First-principles data

(100)-oriented O6PtSbSr2 surface in C2/m, outermost layer Sr, subsurface O by r²SCAN (remark: The ionisation energy lies outside the usual range, so it may be wrong) → vertical relaxation of surface strontium (negative towards the centre of the slab) -0.42 Å